DFT results

Task: estimate the HSE06 at r2SCAN's lattice result for the complex formed by a substitutional Si impurity at the Zr site and the O self-interstitial in monoclinic ZrO2 (charge +1, at a 3-fold site of O, C1 symmetry, local vibrational mode: the only one, mainly a stretch of O-O) (remark: its lab check passed, but had no case like this).
Answer: harmonic wavenumber 1246 1/cm

Task: estimate the r2SCAN result for a substitutional P impurity at the O site in α-Al2O3 (charge +1, C1 symmetry).
Answer: phosphorus–oxygen bond distance in the defect center 1.847 Å and net integrated spin magnetization 0 μB

Task: estimate the rev-vdW-DF2 result for MoI4(ads) → MoI3(ads) + I(ads) on Mo(110) at a NH precoverage of 10.7 nm⁻² (1.12 nm² cell) (remark: this method missed its lab check on clean surfaces' barriers; the barrier may be far too high, as the path may not begin at the reactant's lowest pose; the layer rearranges into a higher form than its reference, and a lower one may exist).
Answer: apparent activation energy relative to the gas-phase reactant -2.43 eV

Task: estimate the HSE06 on r2SCAN geometries result for cubic CdTe in F-43m (in tension along [221], other stresses relaxed) (remark: the same calculation in r2SCAN missed its lab check).
Answer: tensile σ_ideal (estimated at r2SCAN ε_peak) 6.46 GPa

Q: What does RPBE give for a single Ni adatom at a triangular-microfacet step edge (B step) on the (0001) face of Hf (remark: the same calculation in r2SCAN+rVV10 missed its lab check on barriers)?
A: The upper-terrace diffusion barrier (hopping) is 0.214 eV, the downhill exchange barrier at the step, from the upper edge is 0.692 eV and the Ehrlich–Schwoebel barrier for exchange (step-descent saddle energy minus terrace saddle energy) is 0.427 eV.

Task: estimate the HISS result for a silicon monovacancy near the interface of Al2O3 with the (001) face of silicon (1.8 Å into the Si from interface 2, the lower (001) face of Si against Al2O3, at a site bonded to 4 Si) (remark: one site in one model; one charge is only metastable; a nearby site is lower; a lower state of another sort isn't counted; includes a wider rearrangement of the stack; the carrier is trapped on other atoms nearby; the same calculation in HSE06 missed its lab check).
Answer: Fermi energy relative to the Si VBM at which charge states -1 and -2 are equally stable 1.49 eV

Q: What does DD-PBE0 on HSE06 geometries give for a substitutional S impurity at the O site in HfZrO4 in Pc (polar orthorhombic phase, Hf and Zr in alternate (001) planes, charge +3, spin 1/2, on the O site with 2 Hf and 1 Zr at a mean 2.11 Å, about C1 symmetry, nucleus: S with 1 O at 1.64 Å, 1 Zr at 2.46 Å and 3 Hf at 2.51 to 3.03 Å, part of the defect and with the most spin) (remark: this charge is never the stable one)?
A: The ³³S NQCC is 48.2 MHz and the net spin within the atom's Voronoi cell is 0.441 electrons.

Q: What does PBEsol on HSE06 geometries give for a substitutional Bi impurity at the Si site in orthorhombic Si2N2O in Cmc2_1 (charge 0, spin 1/2, about C1 symmetry, nucleus: Si with 1 O at 1.63 Å and 3 N at 1.72 to 1.73 Å, 1.63 Å from the atom with the most spin)?
A: The net spin within the atom's Voronoi cell is -0.001 electrons.